- Nb₄N₃ (space group I4/mmm, no. 139), Fe interstitial (Feᵢ): r2SCAN net Bader charge of iron -1.16 e, local magnetic moment on Fe 0 μB, defect relaxation volume 11.1 Å3, shortest Fe-Nb interatomic distance 2.20 Å
- Fe atom inserted into amorphous Si₃N₄, charge -1 e, most stable site in each amorphous cell, cell-averaged: r2SCAN (remark: a learned potential made the glass; the guest binds to a flaw of the glass in some cells) Fe Bader charge 0.55 e, spin moment of the whole cell (N↑ − N↓) 2.5 μB